{"formula": "amorphous SiO2 with 4.1 OH per nm²", "case": "reaction [C2H3O2]* + Hf(MeCp)2Me2 → Me* + [C2H3O2]Hf(MeCp)2Me (Hf(MeCp)2Me2 = dimethylbis(methylcyclopentadienyl)hafnium) at a full inhibitor layer of acetic acid (bound by AcOH + OH* → C2H3O2* + H2O; 3.4 per nm²), less one molecule per cell,, 1.45 nm² cell", "xc": "ωB97M-V//r2SCAN+rVV10", "remark": "not checked against measurements; from a constrained structure, not a true saddle; one patch of a glass that a learned potential made; the slab has a lower form", "transition-state energy (relative to the separated reactants) [eV]": 0.47, "activation barrier (from the adsorbed state) [eV]": 1.36}
{"formula": "amorphous Si3N4 with surface densities of 4.3 NH2 and 4.3 NH per nm²", "case": "reaction [C6H5S]* + Mo(CO)6 → [C6H5S]Mo(CO)5* + CO at a full inhibitor layer of benzenethiol (bound by PhSH + NH2* → C6H5S* + NH3; 3.4 per nm²), supercell area of 1.16 nm²", "xc": "rev-vdW-DF2//r2SCAN+rVV10", "remark": "not checked against measurements; an unconfirmed saddle; its edge-sharing tetrahedra may be unusually reactive; one patch of a glass that a learned potential made; the slab has a lower form", "transition-state energy (relative to the separated reactants) [eV]": 2.43, "activation barrier (from the adsorbed state) [eV]": 2.80}